Calculated properties

Q: What does GGA-PBEsol give for orthorhombic SrCa3Zn2N4 in Amm2 (remark: doubtful)?
A: The directional harmonic mean hole mass ⟨1/m_h*⟩⁻¹ is 0.762 m₀.

Q: What does SCAN give for tetragonal ordered Sc0.5In0.5N in P4/mmm (remark: doubtful)?
A: The directional harmonic mean hole mass ⟨1/m_h*⟩⁻¹ is 0.515 m₀.

Q: What does GGA-PBE give for HfSiC2 in P3m1 (+3% uniaxial strain along [1-100], other dimensions held) (remark: doubtful)?
A: The directional harmonic mean hole mass ⟨1/m_h*⟩⁻¹ is 2.163 m₀.

Q: What does GGA-PBE give for ZnSe in F-43m (on the lattice of ZnS)?
A: The directional harmonic mean hole mass ⟨1/m_h*⟩⁻¹ is 0.255 m₀.
As measured, unstrained ZnSe (zincblende, F-43m) has a hole mass of 0.6 m_e (300 K).

Q: What does r²SCAN give for wurtzite CdS in P63mc?
A: The directional harmonic mean hole mass ⟨1/m_h*⟩⁻¹ is 0.403 m₀.
Measurements on it find a hole mass of 0.8 m_e (wurtzite).

Q: What does GGA-PBE give for monoclinic Cu3Al2InO6 in C2/m (remark: doubtful)?
A: The directional harmonic mean hole mass ⟨1/m_h*⟩⁻¹ is 1.480 m₀.

Task: estimate the GLLB-SC result for 3C-SiC in F-43m.
Answer: directional harmonic mean hole mass ⟨1/m_h*⟩⁻¹ 0.469 m₀
In experiments on it, the hole mass is 0.45 m_e (3C).

Q: What does GFN1-xTB (tight binding) give for c-BN (P = 6 GPa)?
A: The directional harmonic mean hole mass ⟨1/m_h*⟩⁻¹ is 0.740 m₀.

Q: What does SCAN give for KTaO3 in Pm-3m (-3.6% biaxial strain in the (001) plane, other dimensions held) (remark: doubtful)?
A: The directional harmonic mean hole mass ⟨1/m_h*⟩⁻¹ is 1.402 m₀.

Task: estimate the GGA-PBEsol result for rhombohedral NaNbN2 in R-3m (remark: doubtful).
Answer: directional harmonic mean hole mass ⟨1/m_h*⟩⁻¹ 0.312 m₀

Q: What does MS2 give for hexagonal KAs4O6Br in P6/mmm (constrained to the KAs4O6Cl lattice)?
A: The directional harmonic mean hole mass ⟨1/m_h*⟩⁻¹ is 1.080 m₀.

Q: What does GGA-PBEsol give for trigonal TiSiC2 in P3m1 (+2.25% [11-20] uniaxial strain, lateral dimensions fixed)?
A: The directional harmonic mean hole mass ⟨1/m_h*⟩⁻¹ is 0.347 m₀, the strain energy E_s is 5.800 meV atom⁻¹ and the uniaxial stress (+ tensile, − compressive) is 7.344 GPa.

Task: estimate the SCAN result for alpha-quartz SiO2 (remark: doubtful).
Answer: directional harmonic mean hole mass ⟨1/m_h*⟩⁻¹ 3.247 m₀

Q: What does GGA-PBEsol give for rhombohedral CaCN2 in R-3m (P = 2 GPa)?
A: The directional harmonic mean hole mass ⟨1/m_h*⟩⁻¹ is 0.800 m₀, the shear modulus (VRH average) is 15.76 GPa, the modulus of elasticity (Hill average) is 44.49 GPa, the single-crystal elastic constant C11 is 111.4 GPa and the single-crystal elastic constant C12 is 46.04 GPa.

Task: estimate the LDA result for rhombohedral CsBiSe2 in R-3m (constrained to the TlBiSe2 lattice).
Answer: directional harmonic mean hole mass ⟨1/m_h*⟩⁻¹ 0.510 m₀

Q: What does PBE+D3(BJ)+SOC give for rock-salt BaS in Fm-3m (+1% biaxial strain in the (001) plane)?
A: The directional harmonic mean hole mass ⟨1/m_h*⟩⁻¹ is 0.567 m₀.

Task: estimate the WC result for tetragonal ordered AlP0.5As0.5 in P-4m2.
Answer: directional harmonic mean hole mass ⟨1/m_h*⟩⁻¹ 0.283 m₀

Q: What does GGA-PBE give for zinc-blende BP in F-43m?
A: The directional harmonic mean hole mass ⟨1/m_h*⟩⁻¹ is 0.282 m₀.

Q: What does GGA-PBEsol give for tetragonal ordered Ge0.5Si0.5C in P-4m2?
A: The directional harmonic mean hole mass ⟨1/m_h*⟩⁻¹ is 0.419 m₀, the shear modulus (VRH average) is 167.3 GPa, the modulus of elasticity (Hill average) is 394.2 GPa, the single-crystal elastic constant C11 is 461.1 GPa and the single-crystal elastic constant C12 is 26.76 GPa.

Q: What does LDA give for PbSb2O6-type CaSb2O6 in P-31m (remark: doubtful)?
A: The directional harmonic mean hole mass ⟨1/m_h*⟩⁻¹ is 3.008 m₀.

Task: estimate the LDA result for tetragonal Li2CN2 in I4/mmm ((001) biaxial strain, ε = +1.5%).
Answer: directional harmonic mean hole mass ⟨1/m_h*⟩⁻¹ 1.062 m₀, strain energy E_s 0.842 meV atom⁻¹ and average of the two in-plane principal stresses (tension taken as positive) 1.051 GPa

Q: What does LDA (VWN) give for 2H-SnS2?
A: The directional harmonic mean hole mass ⟨1/m_h*⟩⁻¹ is 0.622 m₀.

Q: What does MS2 give for tetragonal B2NP in P-4m2 ((001) biaxial strain, ε = -0.5%)?
A: The directional harmonic mean hole mass ⟨1/m_h*⟩⁻¹ is 0.352 m₀.

Task: estimate the GGA-PBE result for wurtzite AlN ((0001) biaxial strain, ε = +2%).
Answer: directional harmonic mean hole mass ⟨1/m_h*⟩⁻¹ 0.637 m₀, strain energy E_s 11.19 meV atom⁻¹ and average of the two in-plane principal stresses (tension taken as positive) 8.259 GPa